Relaxed structures from a DFT study of the reaction O-InMe2* + glycol → O-InMe(OCH2CH2OH)* + CH4 (co-reactant's ligand exchange; following O-H* + InMe3 → O-InMe2* + CH4; the grafted In is bonded to one O and one OH of the surface) on α-cristobalite SiO2(101) with 4.9 single silanols per nm²

They can include metastable forms, forms that only their symmetry keeps from distorting, and reference structures, such as a clean host or a free molecule. Many lattices were held, and may come from another functional. Learned potentials proposed many of the starting structures, and made any amorphous part.

A slab (4 C, 27 H, 1 In, 66 O and 32 Si atoms), relaxed in r2SCAN+rVV10 with the first 40 atoms held:
130
Lattice="12.8567 0 0 -2.0524 12.6918 0 0 0 25" pbc="T T F"
H 7.08 2.814 6
H 3.353 5.987 6
H -0.375 9.16 6
H 8.755 12.333 6
H 1.73 0.184 6.474
H 10.859 3.357 6.474
H 7.132 6.53 6.474
H 3.405 9.703 6.474
O 5.86 1.102 7.332
O 2.133 4.275 7.332
O 11.262 7.448 7.332
O 7.535 10.621 7.332
Si 6.589 2.542 7.355
Si 2.862 5.715 7.355
Si -0.866 8.888 7.355
Si 8.264 12.061 7.355
Si 2.254 0.294 7.843
O 9.266 0.518 7.774
Si 11.383 3.467 7.843
O 5.539 3.691 7.774
Si 7.656 6.64 7.843
O 1.812 6.864 7.774
Si 3.929 9.813 7.843
O 10.942 10.037 7.774
O 0 2.816 7.898
O 9.129 5.989 7.898
O 5.402 9.162 7.898
O 1.675 12.335 7.898
Si 5.232 0.017 8.345
O 2.383 1.84 8.29
Si 1.505 3.19 8.345
O 11.512 5.013 8.29
Si 10.634 6.363 8.345
O 7.785 8.186 8.29
Si 6.907 9.536 8.345
O 4.058 11.358 8.29
O 7.806 2.577 8.414
O 4.078 5.75 8.414
O 0.351 8.923 8.414
O 9.48 12.096 8.414
Si 9.096 1.716 8.846
Si 5.383 4.897 8.847
O 10.409 2.662 8.872
O 6.683 5.852 8.865
Si 1.651 8.067 8.858
O 2.957 9.018 8.864
Si 10.778 11.238 8.858
O -0.774 12.193 8.866
O 5.223 0.629 9.85
O 1.524 3.799 9.842
O 10.679 6.993 9.83
O 7.008 10.186 9.809
O 8.783 1.131 10.318
O 5.222 4.339 10.354
O 1.47 7.504 10.363
O 10.57 10.675 10.359
O 5.525 8.459 11.124
O 9.334 5.23 11.229
Si 6.311 9.871 11.213
Si 4.608 0.355 11.322
O 0.17 2.088 11.316
Si 0.911 3.526 11.309
Si 10.051 6.682 11.278
O 1.754 11.648 11.296
O 5.259 11.054 11.516
O 8.981 7.842 11.636
O -0.121 4.712 11.685
O 10.856 0.587 11.786
Si 9.388 1.245 11.811
O 3.643 1.574 11.766
Si 5.744 4.554 11.872
Si 1.961 7.703 11.897
Si 11.064 10.823 11.898
O 7.207 3.925 12.106
O 3.453 7.104 12.105
O -0.323 10.203 12.085
Si 12.31 1.038 12.333
O 9.529 2.787 12.266
O 5.856 6.117 12.275
Si 4.999 7.48 12.311
O 2.055 9.25 12.333
O 5.815 0.33 12.417
O 2.092 3.575 12.415
Si 8.771 4.208 12.365
O 11.21 6.726 12.405
O 7.435 9.867 12.373
O -1.712 12.37 12.373
Si 1.201 10.633 12.461
Si 8.754 9 12.747
Si 5.078 12.141 12.692
O 8.414 0.418 12.819
Si 3.448 2.782 12.826
O 4.695 3.801 12.828
Si -0.326 5.874 12.799
O 0.956 6.859 12.845
O 10.024 9.99 12.83
O 5.241 8.271 13.733
O 12.071 1.68 13.784
O 9.013 4.887 13.828
O 1.354 11.31 13.892
H 5.042 10.311 13.986
H 6.138 8.176 14.094
O 4.818 11.259 14.072
H 9.921 4.838 14.165
O 8.373 8.306 14.175
H -0.106 2.17 14.303
O -0.68 5.243 14.255
H 8.742 7.429 14.34
O 3.284 2.318 14.365
H 2.995 1.422 14.681
H -0.102 4.589 14.674
H 0.214 12.211 14.865
H 1.79 2.869 15.056
H 5.612 1.258 15.157
H 2.951 8.682 15.175
H 0.176 0.243 15.408
O 0.88 2.867 15.434
In 2.838 11.355 15.443
O 2.255 0.241 15.538
C 5.463 0.634 16.039
C 0.971 0.489 16.116
C 2.78 9.303 16.056
C 0.877 1.943 16.538
H 1.79 9.073 16.456
H 6.402 0.564 16.591
H 4.704 1.1 16.667
H 3.533 9.069 16.81
H -1.204 12.561 17.015
H -0.063 2.095 17.071
H 1.705 2.19 17.212

A slab (4 C, 27 H, 1 In, 66 O and 32 Si atoms), relaxed in r2SCAN+rVV10 with the first 40 atoms held:
130
Lattice="12.8567 0 0 -2.0524 12.6918 0 0 0 25" pbc="T T F"
H 7.08 2.814 6
H 3.353 5.987 6
H -0.375 9.16 6
H 8.755 12.333 6
H 1.73 0.184 6.474
H 10.859 3.357 6.474
H 7.132 6.53 6.474
H 3.405 9.703 6.474
O 5.86 1.102 7.332
O 2.133 4.275 7.332
O 11.262 7.448 7.332
O 7.535 10.621 7.332
Si 6.589 2.542 7.355
Si 2.862 5.715 7.355
Si -0.866 8.888 7.355
Si 8.264 12.061 7.355
Si 2.254 0.294 7.843
O 9.266 0.518 7.774
Si 11.383 3.467 7.843
O 5.539 3.691 7.774
Si 7.656 6.64 7.843
O 1.812 6.864 7.774
Si 3.929 9.813 7.843
O 10.942 10.037 7.774
O 0 2.816 7.898
O 9.129 5.989 7.898
O 5.402 9.162 7.898
O 1.675 12.335 7.898
Si 5.232 0.017 8.345
O 2.383 1.84 8.29
Si 1.505 3.19 8.345
O 11.512 5.013 8.29
Si 10.634 6.363 8.345
O 7.785 8.186 8.29
Si 6.907 9.536 8.345
O 4.058 11.358 8.29
O 7.806 2.577 8.414
O 4.078 5.75 8.414
O 0.351 8.923 8.414
O 9.48 12.096 8.414
Si 9.103 1.72 8.847
Si 5.382 4.896 8.846
O 10.41 2.67 8.871
O 6.682 5.854 8.866
Si 1.651 8.062 8.854
O 2.954 9.02 8.868
Si 10.777 11.239 8.858
O -0.771 12.189 8.868
O 5.238 0.646 9.837
O 1.532 3.79 9.846
O 10.674 7.011 9.821
O 6.945 10.182 9.824
O 8.857 1.145 10.337
O 5.219 4.328 10.347
O 1.473 7.448 10.339
O 10.544 10.689 10.36
O 9.3 5.273 11.217
O 5.492 8.486 11.2
Si 4.574 0.389 11.287
O 0.167 2.09 11.325
Si 0.916 3.524 11.315
Si 10.036 6.716 11.266
Si 6.287 9.893 11.258
O 1.751 11.664 11.253
O 8.973 7.881 11.623
O 5.254 11.081 11.628
O 3.603 1.606 11.693
O -0.123 4.719 11.654
Si 9.431 1.307 11.841
O 10.889 0.648 11.945
Si 5.736 4.54 11.866
Si 1.96 7.661 11.87
Si 11.07 10.826 11.89
O -0.32 10.176 12.008
O 7.205 3.916 12.098
O 3.441 7.056 12.119
O 2.074 9.226 12.225
O 9.561 2.856 12.274
O 5.856 6.104 12.261
Si 4.981 7.455 12.35
O 5.773 0.4 12.395
Si 12.39 1.056 12.414
O 2.088 3.592 12.43
Si 8.757 4.252 12.361
O 11.201 6.751 12.385
O 7.439 9.897 12.395
Si 1.207 10.594 12.367
O -1.675 12.364 12.378
Si 5.054 12.26 12.705
O 8.399 0.513 12.82
Si 3.432 2.767 12.819
O 4.698 3.773 12.82
Si -0.346 5.875 12.766
O 0.933 6.864 12.837
Si 8.758 9.022 12.752
O 10.037 10.001 12.838
O 8.981 4.95 13.82
O 5.206 8.178 13.805
O 1.362 11.207 13.82
O 12.324 1.76 13.856
H 6.115 8.113 14.136
H 9.89 4.909 14.156
O -0.724 5.211 14.206
O 8.385 8.31 14.174
O 4.726 11.543 14.178
O 3.229 2.212 14.304
H 8.743 7.425 14.315
H 5.142 10.674 14.298
H 6.298 2.047 14.391
H -0.325 4.362 14.433
H 0.091 1.651 14.615
H 3.625 1.448 14.857
H 1.893 2.316 15.269
In 2.665 11.351 15.345
C 6.751 2.144 15.378
H 7.341 3.06 15.399
H 7.406 1.294 15.574
H -0.123 12.254 15.644
O 1.146 2.055 15.858
O 3.815 0.419 15.969
H 3.75 8.981 15.985
H 5.964 2.19 16.13
C 2.503 0.07 16.436
C 3.523 9.854 16.597
C 1.709 1.274 16.909
H 4.439 10.244 17.042
H 0.536 12.07 17.292
H 2.827 9.579 17.389
H 0.868 0.919 17.513
H 2.348 1.905 17.542

A slab (4 C, 27 H, 1 In, 66 O and 32 Si atoms), relaxed in r2SCAN+rVV10 with the first 40 atoms held:
130
Lattice="12.8567 0 0 -2.0524 12.6918 0 0 0 25" pbc="T T F"
H 7.08 2.814 6
H 3.353 5.987 6
H -0.375 9.16 6
H 8.755 12.333 6
H 1.73 0.184 6.474
H 10.859 3.357 6.474
H 7.132 6.53 6.474
H 3.405 9.703 6.474
O 5.86 1.102 7.332
O 2.133 4.275 7.332
O 11.262 7.448 7.332
O 7.535 10.621 7.332
Si 6.589 2.542 7.355
Si 2.862 5.715 7.355
Si -0.866 8.888 7.355
Si 8.264 12.061 7.355
Si 2.254 0.294 7.843
O 9.266 0.518 7.774
Si 11.383 3.467 7.843
O 5.539 3.691 7.774
Si 7.656 6.64 7.843
O 1.812 6.864 7.774
Si 3.929 9.813 7.843
O 10.942 10.037 7.774
O 0 2.816 7.898
O 9.129 5.989 7.898
O 5.402 9.162 7.898
O 1.675 12.335 7.898
Si 5.232 0.017 8.345
O 2.383 1.84 8.29
Si 1.505 3.19 8.345
O 11.512 5.013 8.29
Si 10.634 6.363 8.345
O 7.785 8.186 8.29
Si 6.907 9.536 8.345
O 4.058 11.358 8.29
O 7.806 2.577 8.414
O 4.078 5.75 8.414
O 0.351 8.923 8.414
O 9.48 12.096 8.414
Si 9.109 1.723 8.848
O 10.409 2.679 8.864
Si 5.377 4.89 8.857
O 6.679 5.848 8.866
Si 1.645 8.068 8.852
O 2.96 9.009 8.869
Si 10.779 11.238 8.85
O -0.773 12.191 8.867
O 5.299 0.629 9.835
O 1.556 3.834 9.822
O 10.655 7.015 9.823
O 6.913 10.136 9.846
O 1.373 7.527 10.348
O 10.552 10.664 10.343
O 8.948 1.154 10.351
O 5.188 4.309 10.354
O 0.159 2.093 11.195
O 9.211 5.325 11.204
O 1.865 11.575 11.23
Si 4.644 0.326 11.277
Si 0.911 3.527 11.262
Si 10.01 6.731 11.268
Si 6.304 9.909 11.322
O 5.522 8.494 11.377
O 3.591 1.515 11.585
O -0.142 4.697 11.621
O 8.989 7.918 11.671
O 5.305 11.127 11.677
Si 9.461 1.379 11.87
Si 5.666 4.478 11.895
O 3.384 7.008 11.93
Si 1.911 7.662 11.866
Si -1.735 10.829 11.85
O -0.269 10.183 11.97
O 10.925 0.751 12.114
O 7.157 3.892 12.109
O 9.571 2.943 12.258
O 5.751 6.035 12.317
O -1.614 12.385 12.274
O 5.794 0.391 12.421
Si 12.482 1.084 12.353
O 2.07 3.527 12.391
Si 8.695 4.297 12.353
O 11.183 6.713 12.382
Si 4.882 7.394 12.389
O 2.055 9.188 12.384
O 7.51 9.964 12.405
Si 1.244 10.612 12.399
Si 3.378 2.632 12.738
O 8.413 0.614 12.826
O 4.648 3.633 12.831
Si -0.366 5.835 12.751
O 0.915 6.819 12.83
Si 8.814 9.083 12.778
O 10.106 10.049 12.845
Si 5.103 12.297 12.782
O -0.139 1.796 13.806
O 8.89 5.012 13.809
O 1.36 11.371 13.794
O 4.951 7.916 13.92
H 0.779 1.771 14.121
O 3.041 1.86 14.137
H 3.291 0.921 14.153
H 9.796 5 14.154
O -0.712 5.12 14.175
H -0.424 4.203 14.273
H 8.522 7.474 14.3
O 8.542 8.439 14.258
H 4.28 8.523 14.269
O 4.93 11.665 14.273
H 5.692 11.169 14.671
H 3.89 10.588 14.904
H 0.848 7.959 15.146
H -0.695 8.827 15.069
H 7.103 9.424 15.176
O 3.523 9.875 15.502
O 6.48 10.024 15.626
C 0.222 8.695 15.65
In 1.252 10.57 15.732
H 5.564 8.245 16.181
H 4.585 0.118 16.521
C 5.681 9.272 16.54
H -0.04 8.327 16.643
C 4.328 9.923 16.707
H 2.857 0.312 16.846
C 1.646 12.311 16.921
H 4.44 10.969 17.015
H 6.163 9.25 17.528
H 3.771 9.388 17.481
H 1.809 12.08 17.975

A slab (4 C, 27 H, 1 In, 66 O and 32 Si atoms), relaxed in r2SCAN+rVV10 with the first 40 atoms held:
130
Lattice="12.8567 0 0 -2.0524 12.6918 0 0 0 25" pbc="T T F"
H 7.08 2.814 6
H 3.353 5.987 6
H -0.375 9.16 6
H 8.755 12.333 6
H 1.73 0.184 6.474
H 10.859 3.357 6.474
H 7.132 6.53 6.474
H 3.405 9.703 6.474
O 5.86 1.102 7.332
O 2.133 4.275 7.332
O 11.262 7.448 7.332
O 7.535 10.621 7.332
Si 6.589 2.542 7.355
Si 2.862 5.715 7.355
Si -0.866 8.888 7.355
Si 8.264 12.061 7.355
Si 2.254 0.294 7.843
O 9.266 0.518 7.774
Si 11.383 3.467 7.843
O 5.539 3.691 7.774
Si 7.656 6.64 7.843
O 1.812 6.864 7.774
Si 3.929 9.813 7.843
O 10.942 10.037 7.774
O 0 2.816 7.898
O 9.129 5.989 7.898
O 5.402 9.162 7.898
O 1.675 12.335 7.898
Si 5.232 0.017 8.345
O 2.383 1.84 8.29
Si 1.505 3.19 8.345
O 11.512 5.013 8.29
Si 10.634 6.363 8.345
O 7.785 8.186 8.29
Si 6.907 9.536 8.345
O 4.058 11.358 8.29
O 7.806 2.577 8.414
O 4.078 5.75 8.414
O 0.351 8.923 8.414
O 9.48 12.096 8.414
Si 9.109 1.724 8.847
O 10.409 2.68 8.864
Si 5.376 4.889 8.855
O 6.678 5.849 8.866
Si 1.645 8.067 8.855
O 2.96 9.01 8.867
Si 10.779 11.238 8.851
O -0.774 12.191 8.868
O 5.288 0.629 9.835
O 1.55 3.835 9.822
O 10.651 7.02 9.821
O 6.923 10.138 9.847
O 5.189 4.287 10.344
O 10.552 10.666 10.345
O 8.949 1.159 10.352
O 1.381 7.525 10.351
O 0.134 2.115 11.201
O 9.184 5.35 11.202
O 1.834 11.597 11.245
Si 4.62 0.342 11.274
Si 0.896 3.545 11.261
Si 9.997 6.749 11.264
Si 6.292 9.931 11.315
O 5.497 8.526 11.38
O 3.575 1.541 11.572
O -0.153 4.722 11.611
O 8.982 7.945 11.659
O 5.311 11.169 11.65
Si 9.451 1.401 11.872
Si 5.656 4.481 11.884
O 3.377 7.006 11.95
Si 1.911 7.674 11.876
Si -1.749 10.844 11.857
O -0.289 10.196 12.003
O 10.91 0.768 12.137
O 7.147 3.899 12.123
O 9.567 2.968 12.246
O 5.742 6.045 12.265
O -1.63 12.403 12.268
O 5.773 0.414 12.416
Si 12.469 1.102 12.36
O 2.052 3.545 12.393
Si 8.683 4.317 12.352
O 11.164 6.729 12.383
Si 4.878 7.407 12.385
O 2.041 9.206 12.367
O 7.475 9.962 12.43
Si 1.231 10.624 12.419
Si 3.362 2.65 12.733
Si -0.379 5.856 12.747
O 8.39 0.65 12.828
O 4.633 3.65 12.827
O 0.899 6.838 12.833
Si 8.797 9.096 12.778
O 10.074 10.077 12.849
Si 5.085 12.327 12.763
O -0.14 1.805 13.815
O 8.899 5.031 13.808
O 1.356 11.381 13.815
O 4.882 7.912 13.913
H 3.28 0.933 14.147
H 0.782 1.788 14.118
O 3.026 1.872 14.128
H 9.809 5.005 14.139
O -0.739 5.132 14.165
H 5.382 8.688 14.21
O 4.908 11.673 14.247
H -0.425 4.225 14.275
H 8.606 7.454 14.281
O 8.531 8.419 14.25
H 5.671 11.175 14.602
H -0.71 8.819 15.003
H 3.783 10.606 14.983
H 0.863 8.014 15.151
H 7.092 9.206 15.293
O 6.271 9.712 15.449
C 0.181 8.718 15.629
O 3.409 10.032 15.695
In 1.147 10.624 15.77
H 5.233 8.179 16.393
H 4.314 0.232 16.64
H -0.114 8.33 16.604
C 5.54 9.214 16.582
C 4.322 10.086 16.799
H 2.564 0.344 16.874
H 4.622 11.125 16.981
C 1.378 12.381 16.985
H 6.165 9.255 17.482
H 3.788 9.721 17.68
H 1.496 12.142 18.044

A slab (4 C, 27 H, 1 In, 66 O and 32 Si atoms), relaxed in r2SCAN+rVV10 with the first 40 atoms held:
130
Lattice="12.8567 0 0 -2.0524 12.6918 0 0 0 25" pbc="T T F"
H 7.08 2.814 6
H 3.353 5.987 6
H -0.375 9.16 6
H 8.755 12.333 6
H 1.73 0.184 6.474
H 10.859 3.357 6.474
H 7.132 6.53 6.474
H 3.405 9.703 6.474
O 5.86 1.102 7.332
O 2.133 4.275 7.332
O 11.262 7.448 7.332
O 7.535 10.621 7.332
Si 6.589 2.542 7.355
Si 2.862 5.715 7.355
Si -0.866 8.888 7.355
Si 8.264 12.061 7.355
Si 2.254 0.294 7.843
O 9.266 0.518 7.774
Si 11.383 3.467 7.843
O 5.539 3.691 7.774
Si 7.656 6.64 7.843
O 1.812 6.864 7.774
Si 3.929 9.813 7.843
O 10.942 10.037 7.774
O 0 2.816 7.898
O 9.129 5.989 7.898
O 5.402 9.162 7.898
O 1.675 12.335 7.898
Si 5.232 0.017 8.345
O 2.383 1.84 8.29
Si 1.505 3.19 8.345
O 11.512 5.013 8.29
Si 10.634 6.363 8.345
O 7.785 8.186 8.29
Si 6.907 9.536 8.345
O 4.058 11.358 8.29
O 7.806 2.577 8.414
O 4.078 5.75 8.414
O 0.351 8.923 8.414
O 9.48 12.096 8.414
Si 5.381 4.895 8.849
Si 10.776 11.238 8.849
Si 9.103 1.718 8.853
O 10.408 2.671 8.868
O 6.682 5.851 8.865
Si 1.652 8.068 8.86
O 2.957 9.019 8.864
O -0.775 12.19 8.868
O 5.239 0.624 9.846
O 1.527 3.804 9.837
O 10.668 7.004 9.825
O 6.967 10.192 9.812
O 8.871 1.151 10.349
O 10.535 10.649 10.333
O 5.203 4.331 10.35
O 1.472 7.527 10.375
O 9.255 5.296 11.228
O 5.464 8.516 11.159
Si 6.262 9.924 11.225
Si 4.567 0.4 11.3
O 0.047 2.166 11.277
Si 0.863 3.565 11.286
Si 10.006 6.732 11.264
O 1.692 11.702 11.292
O 5.238 11.129 11.538
O 3.612 1.656 11.64
O -0.137 4.798 11.6
O 8.955 7.916 11.596
Si 9.374 1.32 11.88
Si 5.683 4.565 11.878
Si 1.929 7.752 11.918
Si 11.036 10.838 11.858
O 10.842 0.689 12.054
O 7.152 3.952 12.138
O -0.361 10.197 12.057
O 5.8 6.136 12.246
O 3.411 7.152 12.168
O 9.496 2.877 12.3
Si 4.966 7.512 12.338
O 2.021 9.305 12.341
O -1.701 12.397 12.264
O 5.74 0.381 12.432
Si 12.376 1.092 12.381
O 2.019 3.588 12.416
Si 8.707 4.283 12.379
O 11.158 6.774 12.399
O 7.4 9.918 12.377
Si 1.146 10.678 12.448
Si 8.721 9.05 12.728
Si 5.017 12.208 12.722
O 8.332 0.52 12.837
Si 3.374 2.785 12.783
O 4.628 3.811 12.832
Si -0.369 5.915 12.75
O 9.987 10.052 12.825
O 0.889 6.926 12.852
O 8.945 4.997 13.83
O 5.269 8.258 13.767
O 12.564 1.738 13.852
O 1.231 11.365 13.883
H 6.186 8.185 14.078
H 5.042 10.433 14.076
O 4.76 11.363 14.112
O 3.122 2.143 14.243
H 9.855 4.951 14.162
O -0.719 5.185 14.166
O 8.373 8.328 14.152
H -0.301 4.332 14.34
H 8.691 7.422 14.265
H 0.32 1.223 14.433
H -0.117 12.334 14.559
H 3.832 1.639 14.653
H 10.62 11.208 14.967
O 1.276 0.011 15.199
H 2.08 8.491 15.223
H -0.25 9.92 15.419
H 5.596 0.97 15.467
In 2.553 11.12 15.548
H 3.787 8.665 15.649
C -1.554 11.622 15.718
C 2.783 9.021 15.87
C 5.062 0.411 16.242
C -0.638 10.529 16.241
H 4.17 0.968 16.546
H 10.707 12.05 16.53
H 2.54 8.803 16.912
H -1.17 9.881 16.943
O 0.489 11.128 16.916
H 0.331 12.085 16.883
H 5.725 0.357 17.109

A slab (4 C, 27 H, 1 In, 66 O and 32 Si atoms), relaxed in r2SCAN+rVV10 with the first 40 atoms held:
130
Lattice="12.8567 0 0 -2.0524 12.6918 0 0 0 25" pbc="T T F"
H 7.08 2.814 6
H 3.353 5.987 6
H -0.375 9.16 6
H 8.755 12.333 6
H 1.73 0.184 6.474
H 10.859 3.357 6.474
H 7.132 6.53 6.474
H 3.405 9.703 6.474
O 5.86 1.102 7.332
O 2.133 4.275 7.332
O 11.262 7.448 7.332
O 7.535 10.621 7.332
Si 6.589 2.542 7.355
Si 2.862 5.715 7.355
Si -0.866 8.888 7.355
Si 8.264 12.061 7.355
Si 2.254 0.294 7.843
O 9.266 0.518 7.774
Si 11.383 3.467 7.843
O 5.539 3.691 7.774
Si 7.656 6.64 7.843
O 1.812 6.864 7.774
Si 3.929 9.813 7.843
O 10.942 10.037 7.774
O 0 2.816 7.898
O 9.129 5.989 7.898
O 5.402 9.162 7.898
O 1.675 12.335 7.898
Si 5.232 0.017 8.345
O 2.383 1.84 8.29
Si 1.505 3.19 8.345
O 11.512 5.013 8.29
Si 10.634 6.363 8.345
O 7.785 8.186 8.29
Si 6.907 9.536 8.345
O 4.058 11.358 8.29
O 7.806 2.577 8.414
O 4.078 5.75 8.414
O 0.351 8.923 8.414
O 9.48 12.096 8.414
Si 5.381 4.895 8.849
Si 10.776 11.238 8.849
Si 9.102 1.718 8.854
O 10.408 2.67 8.868
O 6.682 5.851 8.866
Si 1.652 8.068 8.86
O 2.958 9.02 8.864
O -0.775 12.191 8.869
O 5.237 0.627 9.846
O 1.528 3.807 9.835
O 10.669 7.004 9.825
O 6.968 10.193 9.812
O 8.869 1.151 10.349
O 5.206 4.326 10.349
O 10.534 10.649 10.333
O 1.475 7.528 10.376
O 9.258 5.296 11.231
O 5.465 8.519 11.161
Si 6.265 9.926 11.226
Si 4.57 0.404 11.303
O 0.052 2.167 11.28
Si 0.865 3.568 11.285
Si 10.009 6.732 11.264
O 1.699 11.704 11.297
O 5.242 11.132 11.54
O 3.613 1.657 11.649
O -0.137 4.8 11.598
O 8.957 7.916 11.597
Si 9.378 1.32 11.878
Si 5.688 4.563 11.877
Si 1.933 7.753 11.919
Si 11.04 10.838 11.856
O 10.846 0.687 12.046
O -0.357 10.196 12.05
O 7.156 3.951 12.142
O 5.805 6.135 12.238
O 3.415 7.151 12.17
O 9.501 2.876 12.298
Si 4.971 7.51 12.338
O 2.025 9.305 12.341
O -1.697 12.397 12.263
O 5.747 0.387 12.429
Si 12.378 1.091 12.38
O 2.023 3.598 12.412
Si 8.712 4.282 12.381
O 11.161 6.777 12.4
O 7.403 9.919 12.378
Si 1.148 10.677 12.449
Si -0.366 5.916 12.749
Si 8.725 9.051 12.728
Si 5.022 12.212 12.722
O 8.339 0.52 12.839
Si 3.374 2.791 12.787
O 4.632 3.812 12.834
O 9.992 10.051 12.825
O 0.893 6.926 12.852
O 8.953 4.991 13.833
O 5.278 8.249 13.769
O 12.56 1.734 13.853
O 1.226 11.359 13.886
H 6.196 8.176 14.076
H 5.054 10.443 14.085
O 4.76 11.369 14.114
O 3.108 2.16 14.249
H 9.864 4.947 14.161
O -0.717 5.185 14.165
O 8.376 8.332 14.153
H -0.299 4.331 14.336
H 8.705 7.431 14.274
H 0.308 1.216 14.438
H -0.129 12.321 14.567
H 3.817 1.678 14.685
H 10.613 11.183 14.968
O -0.791 12.683 15.209
H 2.037 8.489 15.308
H 5.539 0.978 15.417
H -0.247 9.905 15.404
In 2.552 11.117 15.548
H 3.776 8.654 15.588
C -1.562 11.594 15.721
C 2.796 9.022 15.887
C 5.044 0.421 16.219
C -0.638 10.502 16.233
H 4.149 0.958 16.545
H 10.699 12.011 16.538
H 2.637 8.821 16.948
H -1.162 9.843 16.93
O 0.485 11.106 16.912
H 0.323 12.062 16.872
H 5.738 0.395 17.061

A slab (2 C, 21 H, 1 In, 64 O and 32 Si atoms), relaxed in r2SCAN+rVV10 with the first 40 atoms held:
120
Lattice="12.8567 0 0 -2.0524 12.6918 0 0 0 25" pbc="T T F"
H 7.08 2.814 6
H 3.353 5.987 6
H -0.375 9.16 6
H 8.755 12.333 6
H 1.73 0.184 6.474
H 10.859 3.357 6.474
H 7.132 6.53 6.474
H 3.405 9.703 6.474
O 5.86 1.102 7.332
O 2.133 4.275 7.332
O 11.262 7.448 7.332
O 7.535 10.621 7.332
Si 6.589 2.542 7.355
Si 2.862 5.715 7.355
Si -0.866 8.888 7.355
Si 8.264 12.061 7.355
Si 2.254 0.294 7.843
O 9.266 0.518 7.774
Si 11.383 3.467 7.843
O 5.539 3.691 7.774
Si 7.656 6.64 7.843
O 1.812 6.864 7.774
Si 3.929 9.813 7.843
O 10.942 10.037 7.774
O 0 2.816 7.898
O 9.129 5.989 7.898
O 5.402 9.162 7.898
O 1.675 12.335 7.898
Si 5.232 0.017 8.345
O 2.383 1.84 8.29
Si 1.505 3.19 8.345
O 11.512 5.013 8.29
Si 10.634 6.363 8.345
O 7.785 8.186 8.29
Si 6.907 9.536 8.345
O 4.058 11.358 8.29
O 7.806 2.577 8.414
O 4.078 5.75 8.414
O 0.351 8.923 8.414
O 9.48 12.096 8.414
Si 9.106 1.719 8.854
O 10.408 2.675 8.868
Si 5.376 4.892 8.859
O 6.681 5.846 8.867
Si 1.652 8.07 8.862
O 2.96 9.017 8.864
Si 10.778 11.237 8.853
O -0.776 12.193 8.866
O 5.282 0.644 9.828
O 1.515 3.832 9.824
O 10.645 6.996 9.829
O 6.949 10.176 9.82
O 10.548 10.662 10.344
O 8.911 1.148 10.357
O 5.171 4.336 10.367
O 1.459 7.559 10.386
Si 4.554 0.384 11.241
O 0.014 2.192 11.234
O 9.159 5.342 11.241
O 5.468 8.489 11.199
Si 6.246 9.911 11.236
O 1.701 11.676 11.185
Si 0.828 3.596 11.26
Si 9.954 6.757 11.262
O 3.562 1.627 11.52
O 5.21 11.117 11.534
O -0.163 4.828 11.589
O 8.938 7.972 11.584
Si 9.355 1.359 11.901
Si 5.6 4.526 11.92
Si 1.884 7.794 11.938
Si 11.028 10.877 11.877
O -0.365 10.263 12.104
O 10.826 0.77 12.184
O 7.083 3.949 12.182
O 3.36 7.19 12.205
O -1.718 12.449 12.241
O 9.439 2.922 12.291
O 5.686 6.09 12.326
O 5.703 0.383 12.399
Si 12.381 1.143 12.381
O 1.987 3.587 12.388
Si 8.634 4.318 12.393
O 11.101 6.777 12.403
Si 4.922 7.508 12.382
O 1.987 9.343 12.378
O 7.377 9.951 12.392
Si 1.153 10.747 12.427
Si 3.296 2.687 12.717
Si -0.414 5.937 12.747
Si 8.709 9.092 12.735
Si 4.988 12.226 12.687
O 8.295 0.539 12.822
O 4.558 3.7 12.848
O 0.831 6.962 12.85
O 9.967 10.098 12.83
O -0.207 1.824 13.839
O 8.886 5.02 13.846
O 5.225 8.273 13.801
O 1.343 11.577 13.774
H 3.125 0.891 14.027
H 0.716 1.786 14.137
O 2.935 1.851 14.065
H 6.138 8.194 14.121
O 8.347 8.356 14.147
H 5.023 10.453 14.061
O 4.725 11.38 14.092
H 9.8 4.983 14.166
O -0.755 5.193 14.157
H -0.379 4.316 14.301
H 8.711 7.474 14.292
H 3.027 8.687 15.025
H 5.405 1.268 15.376
In 2.686 11.343 15.4
C 2.658 9.259 15.876
H 1.626 8.962 16.078
C 5.044 0.619 16.176
H 4.116 1.04 16.564
H 3.27 9.031 16.749
H 5.785 0.589 16.976
